According to r2SCAN+D3(BJ), InGaPSb (P3m1) (+2% biaxial strain in the (0001) plane) has a N(E) within ~0.2 eV of EF of 0.128 states/eV per atom.